- YRh3Sn2 [P6mm]: LDA density of states within about 0.2 eV of the Fermi level 0.271 states/eV per atom
- trigonal Pd-Au-Ag-In compound PdAuAgIn2 [P3m1, #156], using the NiAuAgIn2 cell parameters: r2SCAN density of states within about 0.2 eV of the Fermi level 0.357 states/eV per atom
- tetragonal Ca-Mg-La-Ag compound CaMgLaAg [P4mm, #99]: BEEF-vdW density of states within about 0.2 eV of the Fermi level 0.909 states/eV per atom
- cubic Ca-La-Pd-Ga compound CaLaPdGa [F-43m, #216]: PBEsol+SOC density of states within about 0.2 eV of the Fermi level 0.748 states/eV per atom